Simulation summary

Task: estimate the r2SCAN result for full-Heusler Ni2ZrSn.
Answer: bulk modulus 162 GPa

As measured, Al5SiO9.5 (alloy, mullite, Pbam) has a bulk modulus of 171 GPa (single crystal, 298 K, derived from single-crystal elastic constants, Brillouin spectroscopy).
Q: What does r2SCAN give for Al10Si2O19 [Pm, no. 6]?
A: The bulk modulus is 125 GPa.

Task: estimate the r2SCAN result for HfSi2O6 [C2/c, no. 15].
Answer: bulk modulus 90 GPa

Task: estimate the r²SCAN+rVV10 result for Tl2ZnSiTe4 [I-42m, no. 121].
Answer: bulk modulus 29 GPa

Q: What does r2SCAN give for La4Zn2O [I4/mmm, no. 139]?
A: The bulk modulus is 58 GPa.

Task: estimate the r²SCAN+rVV10 result for GeSbSe [C2/m].
Answer: bulk modulus 25 GPa

Q: What does r²SCAN+U give for LaCuO3 [Pm-3m]?
A: The bulk modulus is 192 GPa.

Task: estimate the r²SCAN+rVV10 result for ordered Sn0.5Ge0.5S2 [I-4, no. 82].
Answer: bulk modulus 22 GPa

Q: What does r2SCAN give for Ca2Ir3O8 [C2/m, no. 12]?
A: The bulk modulus is 137 GPa.

Q: What does r2SCAN give for CaCd2 [Imma]?
A: The bulk modulus is 42 GPa.

Task: estimate the r2SCAN result for TaPt8 [I4/mmm, no. 139].
Answer: bulk modulus 274 GPa

Task: estimate the r2SCAN result for CaGaAlSe4 [P4/nbm, no. 125].
Answer: bulk modulus 37 GPa